Computed values

Compound & Symmetry & System & Functional & Remark & Result \\
\hline
Li2CdGeTe4 & I-42m & - & r2SCAN meta-GGA & - & shear modulus 12 GPa; Young's modulus 31 GPa \\
Cu8 Si1 & #139 & - & linear response in r2SCAN & - & electron-phonon coupling λ 0.24 \\
(12-35)-oriented Mo4 Nb1 surface & #166 & - & r2SCAN meta-GGA & - & work function 3.93 eV \\
C1 Fe3 V3 & #227 & - & r2SCAN meta-GGA & - & bulk modulus 193 GPa \\
Hf2Ni & I4/mcm & (110) surface, no spin & r2SCAN meta-GGA & - & surface energy 2.21 J/m2 \\
Ag2 Nb1 Pd5 & #139 & - & r2SCAN meta-GGA & - & bulk modulus 163 GPa \\
K1 O2 Tb1 & #166 & - & HSE06 hybrid DFT & without LO-TO splitting & highest zone-center phonon frequency 481 cm-1 \\
MnNb2O6 & Pbcn & - & HSE06 hybrid DFT & without scattering by spins & lattice thermal conductivity along a at 300 K by the Boltzmann equation in HSE06 3.66 W/(m K); lattice thermal conductivity along b at 300 K by the Boltzmann equation in HSE06 3.75 W/(m K); lattice thermal conductivity along c at 300 K by the Boltzmann equation in HSE06 6.17 W/(m K); mean lattice thermal conductivity with one isotope of each element at 300 K by the Boltzmann equation in HSE06 4.54 W/(m K); lattice thermal conductivity in its best direction at 300 K by the Boltzmann equation in HSE06 6.17 W/(m K) \\
iron cobaltite & #74 & - & r2SCAN+U & - & free path beyond which half of the heat is carried at 300 K by the Boltzmann equation in r2SCAN+U 190.2 nm; share of the heat-carrying phonons' scattering that is by four-phonon collisions at 300 K by the Boltzmann equation in r2SCAN+U 3.4 %; share of the lattice thermal conductivity in r2SCAN+U at 300 K that is left in grains of 50 nm 30.6 % \\
(10-14)-oriented C2 Nb1 Zr1 surface & #166 & - & r2SCAN meta-GGA & - & surface energy 1.58 J/m2 \\
As1 Mg2 P3 Si2 & #5 & - & HSE06 hybrid DFT & - & computed band gap 1.92 eV \\
(102)-oriented Be3 Se4 Zn1 surface & #121 & - & r2SCAN meta-GGA & - & surface energy 0.50 J/m2 \\